Computed values

## LiZnH3 (space group P21/m)
r2SCAN+SOC results
valence spin splitting: 0.00 meV
valence spin splitting coefficient α: 0.00 eV Å
conduction spin splitting: 0.00 meV
conduction spin splitting coefficient α: 0.00 eV Å